DFT results

* AuZnAl4 (P4/mmm): DFT-r2SCAN partial DOS of Au 5d states at EF per eV and Au atom 0.029, partial DOS of Zn 3d states at EF per eV and Zn atom 0.010, partial DOS of Al 3p states at EF per eV and Al atom 0.23